- SiH3Cl/hydroxylated m-HfO2(-111), OH density 2.3 nm⁻² terminal and 2.3 nm⁻² bridging, coverage 0.76 per nm², intact: r2SCAN+rVV10 (remark: partly dissociated, with a bond stretched by over 18%; at best metastable, as a reacted form is lower in r2SCAN+rVV10) shortest interfacial Cl-Hf bond, adsorbate Cl to substrate Hf 2.55 angstrom, shortest interfacial H-Hf bond, adsorbate H to substrate Hf 2.15 angstrom, shortest interfacial Si-O bond, adsorbate Si to substrate O 1.69 angstrom, largest change in silicon-chlorine bond length on adsorption 0.543 angstrom, largest change in silicon-hydrogen bond length on adsorption 0.072 angstrom